Calculated properties

ZrSrAsN in P4/nmm; r2SCAN meta-GGA; mass density: 4.93 g/cm^3; cohesive energy (E_coh): 5.33 eV/atom; electronic DOS g(EF): 0.037 per eV per atom
lutetium hafnium oxide Lu8Hf6O23 in P1, (-121) facet; r2SCAN meta-GGA; specific surface energy: 1.16 J/m2
Ti2GeO6 in P4_2/mnm; HSE06 hybrid DFT; computed band gap: 2.98 eV
InMg13Te7Se7 in R3, (02-21) facet; r2SCAN meta-GGA; specific surface energy: 0.54 J/m2
indium gallium iridium oxide In7Ga24IrO48 in P1; HSE06 hybrid DFT; computed band gap: 1.92 eV
RbAgZrTe2S in P21/m, (10-1) surface; r2SCAN meta-GGA (remark: may be polar); specific surface energy: 0.54 J/m2
uranium nitride U4N7 in Fd-3m; r2SCAN+rVV10; maximum on-site magnetic moment: 1.12 μB; saturation magnetic polarisation Js: 0.24 T; ferromagnetic stabilization energy relative to the lowest competing magnetic order: 21 meV per magnetic atom
strontium gallium oxide Sr2Ga2O5 in P2_1/c, (001) facet; r2SCAN meta-GGA; specific surface energy: 0.64 J/m2
HfTaMoO6 in P-31c; r2SCAN+U+rVV10; mass density: 8.56 g/cm^3
AlCuP2Se6 in R3; r2SCAN meta-GGA; cell volume per atom: 24.3 Å³ per atom
β-ZrSi in Cmcm, (111) facet; r2SCAN meta-GGA (remark: on (111), nearest to Si and Zr); r2SCAN dissociative adsorption energy of CH4 (adjacent fragments): 0.45 eV
actinium nitride AcN2 in C2/c; r2SCAN meta-GGA; E_form: -0.94 eV/atom
NiCu2In5Sn in P3m1; r2SCAN meta-GGA; cell volume per atom: 20.4 Å³ per atom
intermetallic NaTaPd6 in P4/mmm, (100) facet; r2SCAN meta-GGA; specific surface energy: 1.26 J/m2
bismuth gold telluride Bi2AuTe5 in R-3m; r2SCAN+rVV10; E_form: -0.11 eV/atom
Bi3TeS2 in P-3m1, neutral Bi vacancy; r2SCAN+rVV10; vacancy-induced change in total magnetic moment: 0.00 μB
RbLiSc2O4 in P63/mmc; HSE06 hybrid DFT; computed band gap: 5.22 eV
MoTeO6 in R-3; r2SCANh; magnetic moment per atom: 0.00 Bohr magnetons per atom
GaTeBr in Pnnm; r2SCAN+rVV10; E_form: -0.67 eV/atom
Ge2Si in P-42m; r2SCAN meta-GGA; magnetic moment per atom: 0.00 Bohr magnetons per atom
Ni15Zn12Al2As2 in R-3m; r2SCAN meta-GGA; E_form: -0.28 eV/atom
intermetallic TaW4 in I4/mmm; r2SCAN meta-GGA; modulus of rigidity: 141 GPa; Young's modulus (Y): 364 GPa [measured: Ta0.2W0.8 (alloy, Im-3m): Young's modulus 321 GPa (polycrystal, powder metallurgy, read from smoothed curve)]
AlPd5Na2I2Br2 in I4/mmm; r2SCAN+rVV10; magnetic moment per atom: 0.00 Bohr magnetons per atom
Ca2ZnAs2 in Cmc21; r2SCAN+rVV10; cell volume per atom: 23.4 Å³ per atom